DFT results

Task: estimate the r²SCAN+U result for monoclinic KTl2NpBr6 in P21/c, No. 14.
Answer: field gradient Vzz (K) 0.70 ×10²¹ V/m², field gradient's asymmetry (K) 0.64, quadrupole coupling size (K) 1.02 MHz, highest NQR line (K) 0.543 MHz, field gradient Vzz (Tl) 5.72 ×10²¹ V/m² and field gradient's asymmetry (Tl) 0.43

Q: What does DFT-r2SCAN give for NiPt9Al2 in P4/mmm?
A: The mean Bader charge (Ni) is 0.56 e, the mean Bader charge (Pt) is -0.55 e and the mean Bader charge (Al) is 2.19 e.

Task: estimate the r²SCAN+rVV10 result for monoclinic PtTe2Br in C2/m, No. 12.
Answer: formation energy -0.4 eV per atom

Task: estimate the r²SCAN+U shifted to the HSE06 gap result for orthorhombic CaCrB3O7 in Cmme, No. 67.
Answer: refractive index at 589 nm (along a) 1.77, refractive index at 589 nm (along b) 1.83 and refractive index at 589 nm (along c) 1.88

Q: What does DFT-r2SCAN give for tetragonal NiIr3Si2 in P-4m2, No. 115?
A: The permittivity at 633 nm (ε1) is -9.7 and the permittivity at 633 nm (ε2) is 13.

Task: estimate the DFT-r2SCAN result for tetragonal Co4Pd3 in I4/mmm, No. 139.
Answer: bulk modulus 193 GPa

Q: What does DFT-r2SCAN give for rhombohedral NaPb2ScO6 in R3, No. 146?
A: The volume is 13 Å³ per atom.

Q: What does DFT-r2SCAN give for LiCuGa2S4 in I-4?
A: The distance to the next valence band is 0.01 eV.